reaction SiH2F-SiH3 + F⁻ (Si-Si cleavage, aqueous, Si cluster model), associative attack at 1 molar etchant, with 3 more water molecules included explicitly by ωB97M-V/SMD//B3LYP-D4 (remark: this method missed its lab check; no saddle was found, so a constrained structure stands in for it) -> electronic energy of the third transition state relative to the separated reactants (Si-O forms) -0.4 kJ/mol
aqueous reaction Si(NH2)(OH)2-OSiH3 + H3O⁺ (acid hydrolysis of the Si-O bond, silicon oxynitride cluster model), associative attack at 1 molar etchant, with 3 more water molecules included explicitly by ωB97M-V/SMD//B3LYP-D4 (remark: this method missed its lab check) -> electronic energy of the third transition state relative to the separated reactants (H transfer) -66.5 kJ/mol
aqueous Al–N oxidation reaction between Br2 and the Al(OH)2(H2O)–NH2 molecular cluster model of AlN, stepwise oxidation mechanism, 3 additional explicit waters, etchant concentration 1 mol/L by ωB97M-V/SMD//B3LYP-D4 (remark: this method missed its lab check; a structure keeps a stray imaginary mode; includes the metal's uptake of water; the metal may hold too few waters) -> electronic energy of the third transition state relative to the separated reactants (Al-N breaks) -33.7 kJ/mol